Within r2SCAN on r2SCAN+rVV10 geometries, one Kr atom in Sc2O3 (amorphous) (at one cell's bottleneck, in a ring of 5 Sc and 5 O atoms, centred 1.16 Å from the nearest atom of the undisturbed glass, closest contact Kr to O 2.52 Å) (remark: not checked against measurements; a learned potential made the glass; bonds of the glass change; a lower path may be missing) is found to have a barrier to permeation (highest point of the easiest path through the glass, relative to the free gas) of 5.58 eV and a barrier to diffusion (highest point of the easiest path through the glass, relative to the lowest site) of 3.96 eV.
N on O's site next to Sc on Hf's site in HfZrO4 in Pc (polar orthorhombic phase, Hf and Zr in alternate (001) planes, charge +3, spin 1/2, on the O site with 2 Hf and 1 Zr at a mean 2.11 Å, about C1 symmetry, nucleus: O with 2 Hf at 2.10 to 2.35 Å and 2 Zr at 2.22 to 2.23 Å, 3.61 Å from the atom with the most spin) was studied in DD-PBE0 on HSE06 geometries, where its isotropic ¹⁷O hyperfine coupling a equals -3.09 MHz, its axial ¹⁷O hyperfine coupling b (A∥ = a + 2b) equals -1.62 MHz, its quadrupole coupling eQVzz/h of ¹⁷O equals 0.86 MHz and its net spin on the atom (in its Voronoi cell) equals 0.009 electrons.
An O atom (neighbours Ga at 1.91 Å (which has 4 O), Ga at 1.94 Å (5 O), Ga at 2.04 Å (5 O), In at 2.51 Å (6 O); 2.64 Å from the defect) at an O vacancy holding one H (charge +1; as H on metal; the missing O was bonded to 2 Ga; nearest metals Ga at 1.8 Å, Ga at 2.4 Å, Zn at 2.7 Å, Ga at 2.9 Å and Zn at 3.0 Å) in amorphous InGaZnO_x (In/Ga/Zn molar ratio 1/4/1) was studied in LAK on r2SCAN geometries (remark: such values missed their lab check; a learned potential made the glass), where its quadrupole coupling C_Q of ¹⁷O equals 3.73 MHz and its field-gradient asymmetry η equals 0.77.
Within LDA, monoclinic (P21/c) HfO2 with Mg on 3.12% of the cation sites, compensating vacancies on 1.56% of the O sites and uncompensated vacancies on 1.56% of the O sites (stress-free, one quasi-random Hf31MgO62 cell) (remark: not checked against measurements) is found to have a shortest edge of the pseudocubic cell of 5.050 Å, a middle edge of the pseudocubic cell of 5.130 Å and a longest edge of the pseudocubic cell of 5.210 Å.
A Zn atom (bonded to 4 O; 3.49 Å from the defect) at an O vacancy holding two H (charge 0; as two H on metals; the missing O was bonded to 3 In and 1 Zn; nearest metals In at 1.7 Å, Zn at 2.3 Å, In at 2.4 Å, In at 2.7 Å and In at 3.6 Å) in a-InZnO (In:Zn = 1:3) was studied in r2SCAN (remark: such values missed their lab check; a learned potential made the glass), where its quadrupole coupling C_Q of ⁶⁷Zn equals 25.6 MHz and its field-gradient asymmetry η equals 0.29.
Within harmonic transition-state theory on rev-vdW-DF2, the reaction Ru(acac)2(CO)* → Ru(acac)(CO)* + acac* on Al/Ru-terminated RuAl(110) (acac: acetylacetonate) (remark: this method missed its lab check on barriers) is found to have a log10 of the forward rate constant in s⁻¹ (200 °C) of 10.3, a log10 of the forward rate constant in s⁻¹ (300 °C) of 10.7, a log10 of the forward rate constant in s⁻¹ (400 °C) of 11.1 and a log10 of the backward rate constant in s⁻¹ (300 °C, per site at unit coverages) of 6.7.
Within HSE06, a •N≡Al2Ga dangling bond with the N replaced by O, near the interface of Si3N4 on polar-face Al0.25Ga0.75N (interface 2 (Si3N4 on N-polar Al0.25Ga0.75N(000-1)), 1.0 Å into the Al0.25Ga0.75N) (remark: one site in one model; not checked against measurements) is found to have a passivation reaction energy (negative if exothermic) exchanging atoms with O2 molecules and N2 molecules (Fermi level at mid-gap of Al0.25Ga0.75N) of -4.35 eV.
The P_{N}–Li_{Ga} complex in wurtzite gallium(III) nitride (charge -2, C3v symmetry, local vibrational mode: the highest of 7, mostly of atoms other than the defect's Li) was studied in r2SCAN (remark: may lie within the host's longitudinal optical band), where its harmonic wavenumber equals 773 cm-1.
The band of the symmetric C-H stretch of CH3 bonded to N (one mode per cell) at the reacting site after the step (O)2Hf(NEtMe)2* + H2O → (O)2Hf(NEtMe)(OH)* + HNEtMe (earlier: Hf(NEtMe)4 binds at O-H and loses NEtMe as HNEtMe, then the grafted group loses NEtMe as HNEtMe to another O-H) on amorphous SiO2 slab bearing 4.1 OH per square nanometer of surface (cell area 1.5 nm²) was studied in rev-vdW-DF2 (remark: such values missed their lab check in r2SCAN+rVV10; one small patch, and a learned potential made the glass; the product may have lower forms), where its harmonic wavenumber equals 2882 cm-1.
An Al_{As} center in zinc-blende aluminum arsenide in F-43m (total magnetization (μB): 3 for q = +1, 2 for q = 0) was studied in HSE06 (remark: the carrier changes its orbital on the way; such barriers missed their lab check, and real ones can be far lower), where its Marcus capture barrier (electron capture at charge +1) equals 0.91 eV and its Marcus capture barrier (hole capture at charge 0) equals 0.17 eV.
A hydroxyl's O at interstitial H (charge +1) in amorphous Ga-Zn oxide (Ga:Zn = 2:1) was studied in LAK with a full core hole on r2SCAN geometries (remark: such values missed their lab check; a learned potential made the glass; some sites include a lasting rearrangement of the glass), where its scatter (1σ) of the shift of the centroid of the O K-edge absorption (over 32 sites) equals 0.25 eV, its shift of the centroid of the O K-edge absorption (relative to the same atom without the defect, mean over the 12 sites where it's bonded to 2 Ga) equals 1.00 eV, its shift of the centroid of the O K-edge absorption (relative to the same atom without the defect, mean over the 10 sites where it's bonded to 1 Ga and 1 Zn) equals 0.89 eV and its shift of the centroid of the O K-edge absorption (relative to the same atom without the defect, mean over the 8 sites where it's bonded to 1 Ga and 2 Zn) equals 0.75 eV.
Within DD-r2SCAN + one-dimensional multiphonon theory with HSE06 coupling, the Mg_{Si}–B_{C} complex in 4H-silicon carbide (on the quasi-cubic site of C and the quasi-cubic site of Si, net spin 1 μB at charge +2 and 2 μB at charge +1) (remark: it has rearranged away from the named sites; one charge is never the lowest (negative U); the same atoms are lower as another defect; from an extrapolated curve; other routes probably dominate; such values missed their lab check badly, and real capture can be far faster) is found to have a direct multiphonon capture cross-section at 300 K (electron capture at charge +2) of 1.5e-22 cm² and a direct multiphonon capture cross-section at 300 K (hole capture at charge +1) of 1.3e-23 cm².